Computed values

Sr3Cu2AgZn3 intermetallic in P-62c; PET-OMat-S (machine-learned potential) (remark: doubtful: the cell and its end members may not have kept one structure); energy relative to the composition-weighted average of SrAgZn and SrCuZn in their P-62m forms: 0.146 meV/atom